Computed values

Mo<sub>10</sub>Ge<sub>3</sub>Si<sub>3</sub> [Fmm2], -3.6% strain applied along the [100] axis by DFT (PBEsol) => N(E) within ~0.4 eV of E<sub>F</sub> 0.601 states/eV per atom